compound, space group, case, functional, remark, result
one H atom on suspended 1H-MoS2 monolayer with a closest-spaced top–bottom pair of S vacancies, -, at its landing spot on the sheet, r2SCAN+rVV10, -, "harmonic wavenumber ν̃ of the highest-frequency guest mode (rigid membrane) 1174 cm^-1; harmonic vib. freq. of the guest (2nd highest, frozen host) 1047 cm^-1; 3rd highest guest harmonic frequency in the rigid-membrane approximation 907 cm^-1"
gas-phase dissociation AsMe2(NiPr2)⁺ → AsMe(NiPr2) + CH3⁺, -, -, ωB97M-V//ωB97X-D3(BJ), not checked against measurements; the ion is at best metastable, dissociation energy (T = 0 K) 5.24 eV
rutile O2Ti, "P42/mnm, no. 136", "Ru substitutional on Ti, charge -1, spin 1/2, about D2h symmetry", hybrid DFT (HSE06), -, total spin population on the O atoms 0.15 electrons; total spin population on the Ru atoms 0.83 electrons; total spin population on the Ti atoms 0.02 electrons
the reaction SiH3N(CH3)2* → SiH2N(CH3)2* + H* on Si-terminated tetragonal WSi2(112) precovered with 12.9 O per nm², -, 1.24 nm² cell, harmonic transition-state theory on rev-vdW-DF2, "this method missed its lab check on clean surfaces' barriers; the surface itself rearranges; may include a further rebuilding of the surface; any barrier to entering the layer is left out; may be too fast, as any rise to the separated fragments isn't counted", "log10 of the reactive sticking coefficient at 300 °C, neglecting site blocking by the layer -5.3"
"aqueous SiF3-OSi(OH)3 + H3PO4 reaction (Si–O cleavage, SiO2 cluster model)", -, "with 4 extra explicit water molecules and 1 M etchant, via an associative route", ωB97M-V/SMD//B3LYP-D4, this method missed its lab check, ΔE_elec of the adduct intermediate Int3 vs. separated reactants -65.2 kJ/mol; relative electronic energy of the H-transfer transition state TS4 (separated reactants as zero) -46.1 kJ/mol; electronic energy of the fourth intermediate (an adduct) with respect to the isolated reactants -44.5 kJ/mol; ΔE_elec of the product complex vs. separated reactants -59.7 kJ/mol
tetragonal GeO2, -, "Cr substitutional on Ge, N↑ − N↓ equivalent to 2 μB at q = 0 and 3 μB at q = -1", HISS, -, "generalized coordinate change ΔQ, charge states 0/-1 0.94 amu^½ Å; largest shift in atomic position between the relaxed 0 and -1 charge states 0.08 Å"
amorphous Ga-Zn mixed oxide with a molar Ga-to-Zn ratio of 1:2, -, "O atom (bonded to 1 Ga and 3 Zn at 1.88 to 2.15 Å) (the higher in coupling of 2 such), non-defective cell, melt-quench realization 3", HSE06 on r2SCAN geometries, such values missed their lab check; a learned potential made the glass, ¹⁷O QCC (C_Q) -2.25 MHz
rhombohedral AlLaO3, -, "vanadium substitutional on Al, N↑ − N↓ equivalent to 2 μB at q = 0 and 3 μB at q = -1", DFT (r2SCAN), such values missed their lab check, "relaxation energy in charge state 0, from the equilibrium geometry of charge state -1 0.87 eV; Huang–Rhys factor for lattice relaxation after the charge-state change -1 → 0, evaluated in charge state 0 20; effective phonon energy at charge 0, 0/-1 configuration coordinate 35 meV; relaxation energy in charge state -1, from the equilibrium geometry of charge state 0 0.83 eV; Huang–Rhys factor for lattice relaxation after the charge-state change 0 → -1, evaluated in charge state -1 19; effective phonon energy at charge -1, 0/-1 configuration coordinate 34 meV"
MoOCl4* → MoCl4* + O* on Mo(321) precovered with 5.4 Al/nm², -, simulation cell of 1.11 nm² in the surface plane, r2SCAN+rVV10//rev-vdW-DF2, the same calculation in rev-vdW-DF2 missed its lab check on clean surfaces' barriers; the clean surface's value is doubtful, difference in gas-referenced transition-state energy between the covered and clean surfaces (covered − clean) 2.14 eV
"cleavage by H3PO4 of the Si–N bond of Si(SiH3)2(NH2)–NHSiH3, a silicon-rich silicon nitride cluster, in aqueous medium", -, "with 3 extra explicit water molecules and 1 M etchant, via an associative route", ωB97M-V/C-PCM//B3LYP-D4, "this method missed its lab check; rough, as its top isn't a saddle; ωB97M-V's Si-N barriers are far below those from measured etch rates", "free energy of activation ΔG_act (25 °C, max. rise from reactants or any prior minimum) 27.7 kJ/mol; log10 of the pseudo-first-order Eyring rate constant per bond in s⁻¹ at 25 °C and 1 mol/L etchant 7.9"
Hf0.5Zr0.5O2 in the antipolar orthorhombic Pbca structure with a non-compensated O vacancy content of 1.56% (per O site), -, "polar-phase (111) in-plane lattice, ε_∥ = +2%, this phase in its lowest-energy epitaxial orientation, single quasirandom Hf16Zr16O63 supercell", DFT (r2SCAN), not checked against measurements, energy above the polar Pca2_1 film -3.9 meV per formula unit
product complex of the gas-phase ligand exchange Rh(acac)(cod) + SiH2I2 → Rh(cod)I + SiH2IOC(CH3)(CHC(CH3)(O)), -, "singlet; acac: acetylacetonate, cod: 1,5-cyclooctadiene", ωB97X-D3(BJ), -, Rh-O internuclear distance for the bond broken in going from reactants to products 3.57 Å; Rh-O Mayer bond order (bond broken by the reaction) 0.00; Si-I internuclear distance for the bond broken in going from reactants to products 3.74 Å; Si-I Mayer bond order (bond broken by the reaction) 0.06; Rh–I separation for the bond created by the reaction 2.64 Å; Mayer bond order (MBO) of the Rh–I bond created during the reaction 0.72
pristine monoclinic HfO2(-111), -, "surface O atom (bonded to 2 Hf, and to B of the adsorbate; level with the adsorbate-free surface's top heavy atom) beside intact adsorbed BF3, areal coverage of 0.76 per square nanometer", r2SCAN+rVV10, -, shortest O-Hf bond distance 2.07 Å; largest bonded O–Hf distance 2.18 Å; d(O–B_ads) 1.41 Å
Nd-doped polar orthorhombic ZrO2 (Pca2₁) with Nd on 6.25% of cation sites and charge-compensating vacancies on 1.56% of O sites, -, "ε = -2% (biaxial), (001) film, Zr30Nd2O63 SQS supercell, uniform P reversal, spacer and polar layers trading places", HSE06 on r2SCAN+rVV10 geometries, not checked against measurements, polarization switching barrier 35.3 meV per formula unit
"amorphous multicomponent oxide with In, Ga and Zn cations in a mole ratio of 1:2:1", -, "Ga atom (bonded to 4 O at 1.81 to 1.91 Å), non-defective cell, melt-quench realization 5", HSE06 on r2SCAN geometries, such values missed their lab check; a learned potential made the glass, ⁷¹Ga quadrupole coupling constant (C_Q) 12.6 MHz
the reaction Ru(CH3)Cp(CO)2* → Ru(cyclo[CCHCHCHCH])(CH3)(CO)2* + H* on Ru(0001) precovered with 1.9 (Cp) per nm², -, 1.59 nm² cell, harmonic transition-state theory on rev-vdW-DF2, "this method missed its lab check on clean surfaces' barriers; may be too fast, as any rise to the separated fragments isn't counted", "log₁₀ of the forward rate constant k_f (s⁻¹) at 200 °C 10.9; log₁₀ of the forward rate constant k_f (s⁻¹) at 300 °C 11.2; log₁₀ of the forward rate constant k_f (s⁻¹) at 400 °C 11.5; log10 of the reactive sticking coefficient at 300 °C, neglecting site blocking by the layer 0.0"
CuAu-ordered Ga0.5Al0.5As, "P-4m2, no. 115", "K substitutional on Al, atomically ordered alloy", hybrid DFT (HSE06), -, FWHM at 300 K of the luminescence from electron capture by a centre of charge -1 0.34 eV
Sr/Nb co-doped tetragonal Hf0.5Zr0.5O2 (P42/nmc) with 6.25% Sr and 12.5% Nb on the cation sites, -, "fully relaxed Hf13Zr13Nb4Sr2O64 supercell, one special quasi-random structure", HSE06 on r2SCAN+rVV10 geometries, "not checked against measurements; the tetragonal cell is distorted, and is tetragonal only on average", calculated bandgap (counting any defect levels) 4.79 eV
carbon interstitial close to the amorphous HfO2/amorphous InGaZn4O7 interface, -, "1.1 Å into the amorphous InGaZn4O7 from interface 2, bonded to 3 O at charge +4, bonded to 1 In + 2 O at charge 0", HISS, one site in one model; a metastable level in HSE06; the glass itself may hold the carrier; includes a wider rearrangement of the stack; the defect moves or rebonds away from this site; not converged with the cell's size; the same calculation in HSE06 missed its lab check, "ε(+1/0) − E_VBM, a-InGaZn4O7 2.75 eV"
"thermal atomic layer deposition of Ir on Ir(100) using Ir(CH2CHCH2)(CO)3, O2 and H2, pulsed in that order", -, "doses: 10 Pa for 2 s then 100 Pa for 10 s then 100 Pa for 10 s, with 5 s purges", a mean-field microkinetic model on rev-vdW-DF2 (worse than guessing on published processes), "this model missed its lab check; the precursor already loosens a ligand as it lands; the model has no sink for the precursor's carbon, so any that stays limits growth; unlimited, CVD-like growth from an endless supply of gas, with solid C favoured; the outcome rests on a by-product's vapour pressure, which is very unsure", "net GPC (Ir, 400 °C) 68 atoms/nm²"
a Ge dangling bond (backed by three O) near the interface of GeO2 on Ge(110), -, 2.0 Å into the amorphous GeO2 from interface 2, DFT (r2SCAN), one site in one model; one charge is only metastable; the same calculation in HSE06 missed its lab check, +1/0 trap level above the germanium valence band edge -0.31 eV; 0/-1 trap level above the germanium valence band edge 0.32 eV
Ti(HCl)(NH2)CpCl2 adsorbed on N/Ti-terminated TiN(100), -, -, rev-vdW-DF2, "some starts fell apart, so it may be short-lived", minimum bond length from adsorbed-species titanium to surface nitrogen 2.00 Å; nearest-neighbor distance from adsorbate Ti to surface Ti 2.97 Å; minimum bond length from adsorbed-species carbon to surface titanium 2.58 Å; minimum bond length from adsorbed-species hydrogen to surface titanium 1.99 Å
amorphous Ga-Zn mixed oxide with a molar Ga-to-Zn ratio of 5:1, -, "O atom (bonded to 3 Ga; 3.75 Å from the defect) at an O vacancy (charge 0; the missing O was bonded to 2 Ga and 1 Zn; nearest metals Ga at 1.6 Å, Ga at 1.7 Å, Zn at 2.6 Å, Ga at 3.0 Å and Ga at 3.3 Å)", LAK on r2SCAN geometries, such values missed their lab check; a learned potential made the glass, ¹⁷O QCC (C_Q) 5.08 MHz
"hydroxylated α-cristobalite SiO2(101) (single silanols, 4.9 OH/nm²)", -, "band of the antisymmetric deformation of CH3 bonded to N (8 modes per cell) at the reacting site after the step Hf-O-H* + SiH(NMe2)3 → Hf-O-SiH(NMe2)2* + HNMe2 (earlier: HfCl4 binds at O-H and loses Cl as HCl, then H2O replaces the grafted group's Cl with OH, releasing HCl (three times)), lateral cell size 1.6 nm²", rev-vdW-DF2, not checked against measurements; the product may have lower forms, absolute IR intensity A per cell (E-field perpendicular to the surface) 18 km/mol
Al vacancy near the interface of SiO2 deposited on the polar faces of Al0.25Ga0.75N, -, "depth 5.9 Å into Al0.25Ga0.75N from interface 1 (metal-face Al0.25Ga0.75N(0001)/SiO2 interface), bonded to 4 N", hybrid DFT (HSE06), one site in one model; a broken-symmetry spin state, "net spin polarization N↑ − N↓ in charge state +1 0.00 μB; d_min(N–N) across the vacancy, q = +1 3.51 Å; largest local magnetic moment by Hirshfeld analysis, on N, charge state +1 0.76 μB"
amorphous In-Zn mixed oxide with a molar In-to-Zn ratio of 5:1, -, "O atom (bonded to 2 In and 2 Zn at 2.00 to 2.27 Å), non-defective cell, melt-quench realization 3", HSE06 on r2SCAN geometries, such values missed their lab check; a learned potential made the glass, ¹⁷O QCC (C_Q) 3.55 MHz
"clean (2×1)-reconstructed Si0.75Ge0.25(001) under −1.0% epitaxial strain, matched to Si", -, "reaction Ga (adatom) + Si (top layer) → Ga (top layer) + Si (adatom) (an adatom's exchange into the top layer), 2.36 nm² slab cell", transition-state theory on r2SCAN+rVV10, not checked against measurements; a bare dimer is flat rather than buckled in some state; one random arrangement of the alloy, "log10 of the rate coefficient for crossing the barrier, in s⁻¹, at 400 °C 1.9; log10 of the rate coefficient for crossing the barrier, in s⁻¹, at 600 °C 4.4; log10 of the rate coefficient for crossing the barrier, in s⁻¹, at 800 °C 5.9; log10 of the rate coefficient for crossing the barrier, in s⁻¹, at 1000 °C 7.0"
"ABC-type thermal ALD of IrSi (A = IrH(PF3)4, B = Si2Cl6, C = H2) on Si-terminated IrSi(011) (cell axes b < a < c)", -, "doses: 10 Pa for 2 s then 100 Pa for 10 s then 100 Pa for 10 s, with 5 s purges", a mean-field microkinetic model on rev-vdW-DF2 (worse than guessing on published processes), "this model missed its lab check; growth from the precursor alone may be false; some by-products' volatility is assumed; saturation is unsure, as dense layers rebuild the surface; no growth of IrSi; that may be false, as this functional puts deposition too far uphill; not yet steady", "net GPC (Ir, 400 °C) 0.034 atoms/nm²; net GPC (Si, 400 °C) 0.039 atoms/nm²"
"2-atom Nb cluster on hydroxylated α-Al2O3(0001), with 15.3 bridging OH per nm²", -, lowest-energy flat-lying configuration, r2SCAN+rVV10, may include a change of the surface itself, closest Nb···Nb contact within the cluster 2.11 Å; nearest-neighbor distance to a surface O atom 2.27 Å; overall charge state of the cluster from Bader charge analysis 0.19 e; total Hirshfeld spin moment of the cluster 0.0 μB; cluster adhesion energy referenced to the unrelaxed gas-phase cluster in its supported shape (positive means bound) 2.05 eV
gas-phase dissociative ionization e⁻ + Mg(SiMe3)Cl → MgCl + SiMe3⁺ + 2 e⁻, -, -, ωB97M-V//ωB97X-D3(BJ), not checked against measurements, thermochemical threshold E_th(0 K) 8.58 eV
"amorphous multicomponent oxide with In, Ga and Zn cations in a mole ratio of 1:4:1", -, "In atom (bonded to 5 O; 3.79 Å from the defect) at interstitial H (charge +1; as a hydroxyl; nearest metals Ga at 2.3 Å, Ga at 2.4 Å, Ga at 2.7 Å, Ga at 3.0 Å and Ga at 3.0 Å)", DFT (r2SCAN), "such values missed their lab check, which had only other elements; a learned potential made the glass", C_Q(¹¹⁵In) 118 MHz; electric field gradient asymmetry parameter 0.86
"O-deficient site (V_O) with 2 F added, close to the monoclinic HfO2(001)/a-SiO2 interface", -, "distance to interface 1 = 5.9 Å, in m-HfO2", hybrid DFT (HSE06), one site in one model; its depth differs with its charge, net spin polarization N↑ − N↓ in charge state 0 0.00 μB